First-principles data

Al1 Mo5 Ti1 (Fmm2, No. 42) by r2SCAN → V/N 15.6 A^3/atom
TiTaWCo (F-43m) by HSE06 → V/N 14.9 A^3/atom